Relaxed structures from a DFT study of hexafluorobutadiene adsorbed on fluorinated bixbyite In2O3(111), with 3.4 bridging F per nm²

They can include metastable forms and reference structures, such as a clean host or a free molecule. Learned potentials proposed many of the starting structures, and made any amorphous part.

A slab (C4F18In48O66), relaxed in r2SCAN+rVV10 with the first 43 atoms held:
136
Lattice="14.3236 0 0 -7.1618 12.4046 0 0 0 30" pbc="T T F"
F 4.151 0.143 5.001
F 12.12 3.526 5
F 5.206 8.733 5
F -0.077 6.39 5.285
F 1.662 9.144 5.285
F -1.592 9.274 5.285
O 3.451 6.006 5.653
O -3.689 6.41 5.653
O 0.231 12.391 5.653
O 8.844 3.03 5.839
O 5.36 3.228 5.839
O 7.274 6.145 5.839
O 10.521 0.148 5.889
O 2.026 3.216 5.889
O 8.93 9.039 5.889
In -1.907 5.341 6.19
In 3.485 8.084 6.189
In -1.586 11.382 6.19
In 3.672 1.929 6.34
In 7.034 1.99 6.258
In 10.812 2.217 6.339
In 9.079 5.097 6.258
In 5.365 5.315 6.258
In 6.994 8.256 6.339
In -0.003 8.269 6.433
In 1.715 5.209 6.535
In -3.512 8.311 6.535
In 1.789 11.287 6.535
In 0.351 2.24 6.654
In -5.401 10.977 6.654
In 5.042 11.591 6.654
O 1.878 0.639 6.799
O 12.827 1.309 6.797
O 6.772 10.455 6.797
O -0.246 4.362 7.107
O 3.502 10.012 7.106
O -3.265 10.432 7.107
O 5.278 0.785 7.202
O 11.001 4.179 7.202
O 5.2 7.438 7.201
O -1.668 7.31 7.318
O 1.661 7.307 7.317
O -0.001 10.191 7.318
O 7.315 2.262 8.36
O 5.434 4.954 8.374
O 8.709 5.199 8.367
O 10.53 1.879 8.57
O 3.495 2.356 8.594
O 7.429 8.183 8.576
O 1.95 4.867 8.748
O -3.9 8.291 8.714
O 1.973 11.635 8.701
O 0.284 2.019 8.838
O -5.558 11.13 8.842
O 5.257 11.646 8.845
In 2.053 0.867 9.144
In 12.534 1.351 9.145
In 6.882 10.183 9.143
In 5.408 1.272 9.209
In 10.496 4.056 9.226
In 5.524 7.062 9.212
In -0.006 4.135 9.293
In -3.571 10.339 9.295
In 3.579 10.326 9.292
In 8.749 1.169 9.437
In 7.148 4.128 9.396
In 1.755 6.944 9.437
In 8.93 6.992 9.437
In -2.026 7.407 9.441
In 0.269 10.48 9.445
In 3.823 4.223 9.562
O -0.293 6.242 9.809
O 1.897 9.037 9.803
O -1.603 9.529 9.802
O -1.932 3.398 9.953
O 5.183 9.03 9.953
O -3.268 12.364 9.955
O 6.88 0.038 10.127
O 10.856 5.962 10.152
O 3.713 6.416 10.184
O 5.597 3.015 10.436
O 8.88 3.466 10.528
O 6.885 5.99 10.482
O 1.663 0.989 11.3
O 12.646 0.954 11.306
O 7.18 10.476 11.306
O 9.158 0.798 11.432
O 0.29 3.926 11.489
O 9.035 7.44 11.492
O -3.886 10.175 11.52
O 3.639 10.657 11.524
O 3.546 4.16 11.73
O 1.406 7.082 11.848
O 0.37 10.221 11.841
O -1.799 7.652 11.876
In -0.333 5.993 11.998
In 2.119 9.147 11.985
In -1.753 9.712 11.979
In -1.7 3.044 12.1
In 5.361 9.432 12.1
In -3.702 12.314 12.107
In 0.003 0.013 12.154
In 3.236 6.144 12.336
In -3.525 6.477 12.296
In 0.18 12.331 12.314
In 7.344 6.488 12.395
In 10.886 0.156 12.456
In 8.972 2.723 12.459
In 1.893 2.933 12.463
In 5.251 2.904 12.493
In 8.75 9.349 12.454
O -2.036 5.042 12.748
O 3.801 8.119 12.763
O -1.803 11.638 12.759
O 7.072 1.977 12.919
O 3.594 1.79 13.075
O 10.903 2.23 13.053
O 6.928 8.38 13.089
O 8.971 5.176 13.238
F 0.034 1.906 13.331
O 6.088 4.898 13.307
F -5.542 11.427 13.343
F 5.524 11.488 13.342
F 1.862 4.855 13.58
F 1.991 11.898 13.634
F -4.181 8.092 13.676
C 8.942 5.001 14.574
C 5.717 5.112 14.562
F 4.491 5.794 14.584
F 8.558 3.68 14.82
F 10.179 5.122 15.092
F 5.432 3.917 15.17
C 6.675 5.935 15.4
C 8.015 5.912 15.376
F 8.66 6.742 16.179
F 6.08 6.761 16.246

A slab (C4F18In48O66), relaxed in r2SCAN+rVV10 with the first 43 atoms held:
136
Lattice="14.3236 0 0 -7.1618 12.4046 0 0 0 30" pbc="T T F"
F 4.151 0.143 5.001
F 12.12 3.526 5
F 5.206 8.733 5
F -0.077 6.39 5.285
F 1.662 9.144 5.285
F -1.592 9.274 5.285
O 3.451 6.006 5.653
O -3.689 6.41 5.653
O 0.231 12.391 5.653
O 8.844 3.03 5.839
O 5.36 3.228 5.839
O 7.274 6.145 5.839
O 10.521 0.148 5.889
O 2.026 3.216 5.889
O 8.93 9.039 5.889
In -1.907 5.341 6.19
In 3.485 8.084 6.189
In -1.586 11.382 6.19
In 3.672 1.929 6.34
In 7.034 1.99 6.258
In 10.812 2.217 6.339
In 9.079 5.097 6.258
In 5.365 5.315 6.258
In 6.994 8.256 6.339
In -0.003 8.269 6.433
In 1.715 5.209 6.535
In -3.512 8.311 6.535
In 1.789 11.287 6.535
In 0.351 2.24 6.654
In -5.401 10.977 6.654
In 5.042 11.591 6.654
O 1.878 0.639 6.799
O 12.827 1.309 6.797
O 6.772 10.455 6.797
O -0.246 4.362 7.107
O 3.502 10.012 7.106
O -3.265 10.432 7.107
O 5.278 0.785 7.202
O 11.001 4.179 7.202
O 5.2 7.438 7.201
O -1.668 7.31 7.318
O 1.661 7.307 7.317
O -0.001 10.191 7.318
O 7.292 2.269 8.388
O 5.443 4.93 8.391
O 8.701 5.185 8.38
O 10.527 1.881 8.568
O 3.521 2.359 8.601
O 7.44 8.183 8.575
O 1.942 4.867 8.742
O -3.917 8.284 8.726
O 1.972 11.638 8.707
O 0.284 2.033 8.83
O -5.555 11.133 8.826
O 5.253 11.646 8.836
In 2.055 0.869 9.123
In 12.533 1.352 9.133
In 6.883 10.184 9.124
In 5.421 1.284 9.235
In 10.497 4.067 9.216
In 5.53 7.063 9.206
In -0.017 4.141 9.285
In -3.574 10.342 9.28
In 3.579 10.321 9.281
In 1.757 6.939 9.436
In -2.033 7.411 9.433
In 0.27 10.465 9.437
In 8.755 1.176 9.451
In 7.139 4.125 9.46
In 3.813 4.224 9.543
In 8.914 6.977 9.478
O -0.297 6.24 9.802
O 1.902 9.029 9.798
O -1.609 9.536 9.79
O 5.181 9.03 9.938
O -3.263 12.37 9.933
O -1.938 3.4 9.959
O 6.912 0.035 10.149
O 10.849 5.969 10.159
O 3.723 6.414 10.176
O 8.906 3.437 10.525
O 6.916 6.035 10.464
O 5.64 2.969 10.596
O 1.619 0.987 11.24
O 12.634 0.94 11.277
O 7.191 10.488 11.255
O 9.168 0.836 11.471
O 0.261 3.946 11.511
O -3.896 10.19 11.488
O 3.631 10.646 11.506
O 9.027 7.373 11.591
O 3.432 4.147 11.652
O 1.415 7.056 11.843
O -1.78 7.654 11.837
O 0.363 10.146 11.834
In -0.349 6.007 11.988
In 2.134 9.114 11.984
In -1.783 9.71 11.971
In 14.321 0 12.112
In -1.674 3.033 12.099
In 5.363 9.454 12.077
In -3.713 12.324 12.072
In 3.252 6.13 12.331
In -3.501 6.512 12.307
In 0.252 12.223 12.295
In 7.248 6.556 12.422
In 10.909 0.126 12.456
In 9.18 2.797 12.458
In 1.822 2.907 12.46
In 8.763 9.367 12.456
In 5.04 3.057 12.621
O -1.776 11.663 12.678
O -2.069 5.046 12.754
O 3.824 8.097 12.755
O 3.449 1.745 13.067
O 11.014 2.169 13.123
O 6.932 8.486 13.064
O 7.379 1.868 13.195
F -0.007 1.89 13.314
O 8.668 4.745 13.32
O 5.986 5.168 13.346
F -5.548 11.438 13.312
F 5.529 11.476 13.321
F 1.971 4.836 13.62
F -3.996 8.257 13.6
F 2.021 11.758 13.589
C 6.997 2.005 14.503
C 6.528 4.645 14.52
C 8.071 4.968 14.504
C 6.026 3.168 14.629
F 8.128 6.382 14.679
F 6.355 0.87 14.882
F 8.114 2.062 15.286
F 8.723 4.477 15.552
F 6.029 5.32 15.599
F 5.311 3.015 15.782
